First-principles data

Compound	System	Theory	Remark	Result
V_O + S near the interface of a-Al2O3 on a-InGaZnO4	1.5 Å into the amorphous InGaZnO4 from interface 1	TASK	one site in one model; a metastable level in HSE06; the same calculation in HSE06 missed its lab check	Fermi level above the amorphous InGaZnO4 VBM at which charge states +2 and +1 have equal formation energy 1.45 eV
an O vacancy near the interface of amorphous SiO2 on amorphous InGaZnO4	1.6 Å into the amorphous SiO2 from interface 1, at a site bonded to 2 Si + 1 Zn	DFT-HSE06	one site in one model; a metastable level; a nearby site is lower; a lower state of another sort isn't counted; this method missed its lab check	Fermi level above the amorphous InGaZnO4 VBM at which charge states +1 and 0 have equal formation energy 1.32 eV; (+1/0) charge transition level below the CBM of amorphous InGaZnO4 1.30 eV; Fermi level above the amorphous SiO2 VBM at which charge states +1 and 0 have equal formation energy 1.81 eV; (+1/0) charge transition level below the CBM of amorphous SiO2 5.67 eV